DFT results

* InGaZnO4 (P2/m, #10), Hf(In)-V(Ga) associate, ordered cation arrangement, at the In site with 6 O nearest neighbours, mean distance 2.19 Å, net magnetization 1 μB in charge state +1 and 2 μB in charge state 0, metastable structure in charge state +1: HSE06 (remark: may be a broken-symmetry spin state; one charge is never the lowest (negative U); such values missed their lab check) effective phonon energy ħΩ in charge state +1, along the +1/0 configuration coordinate 25 meV, relaxation energy in charge state 0, from the equilibrium geometry of charge state +1 1.05 eV, Huang–Rhys factor on the q = 0 potential energy surface, starting from the q = +1 structure 31, effective phonon energy ħΩ in charge state 0, along the +1/0 configuration coordinate 28 meV, PL FWHM (0 K, electron capture, initial charge +1) 0.46 eV